LDA gives trigonal zinc tin nitride (ZnSnN2) in P3m1, trigonal (remark: without LO-TO splitting) a highest optical phonon frequency at Γ of 633 cm^-1.

Experimentally, SrHfO3 (Pm-3m) has a band gap of 6.1 eV (cubic perovskite). LDA predicts that cubic strontium hafnate in Pm-3m, cubic has a calculated bandgap of 3.58 eV.

r2SCAN gives monoclinic Rb6MnFeO5 in Cm, monoclinic a total magnetic moment per atom of 0.08 Bohr magnetons per atom.

HSE06@PBE predicts that trigonal Ga2AlP2As in P3m1, trigonal (under biaxial strain of -1.2% in the (0001) plane) has a calculated bandgap of 1.89 eV.

r2SCAN+SOC predicts that orthorhombic TiZrGe in Cmcm, orthorhombic (+2.4% biaxial strain in (001), no Poisson relaxation) (remark: doubtful: it includes the strain energy of another functional's geometry) has a strain energy of 0.670 meV atom⁻¹.

r2SCAN+D3(BJ)-ATM gives monoclinic AsPO5 in Cc, monoclinic (remark: doubtful) a reciprocal of the direction-averaged inverse hole effective mass of 4.947 m_e.

PBEsol predicts that tetragonal Sc3InN4 in I4/mmm, tetragonal (under biaxial strain of -1% in the (001) plane) has a mean atomic volume of 11.4 Å³/atom.

MACE-MPA-0 (machine-learned potential) predicts that monoclinic HZO (HfZrO4) in Pc, monoclinic has an E_form of -3.61 eV atom⁻¹.

PBE+U gives orthorhombic BaVOF4 in Fdd2, orthorhombic a total magnetic moment per atom of 0.14 Bohr magnetons per atom.

HSE06 predicts that trigonal ScAlP2 in P3m1, trigonal has a calculated minimum direct energy gap of 2.698 eV.

PET-OMat-S (machine-learned potential) predicts that cubic Ir3MgN in Pm-3m, cubic has a K0 of 231 GPa.

PBE gives orthorhombic Ta3S2 in Aem2, orthorhombic (+3% biaxial strain in (100), no Poisson relaxation) an average nearest-neighbour interatomic distance of 2.518 Å, a minimum first-shell coordination distance d_min of S of 2.458 Å and a maximum first-shell bond length around sulfur of 2.579 Å.

PBE gives trigonal MgHgZn2S4 in P3m1, trigonal (under biaxial strain of +1.2% in the (0001) plane) a calculated minimum direct energy gap of 0.940 eV.

LAK predicts that tetragonal HfWSe5 in I4mm, tetragonal (remark: doubtful: it includes the strain energy of another functional's geometry) has an E_form of -0.21 eV atom⁻¹.

Experimentally, unstrained GeS2 (phase not stated) has a band gap of 3.4 eV. HSE06@PBE gives tetragonal germanium disulfide (GeS2) in I-42d, tetragonal (uniaxial [110] strain of +3%, laterally clamped) a calculated bandgap of 3.58 eV.

SevenNet-l3i5+D3(BJ) (machine-learned potential) predicts that trigonal Pb2HgI6 in P3m1, trigonal (remark: without LO-TO splitting) has a highest optical phonon frequency at Γ of 125 cm^-1.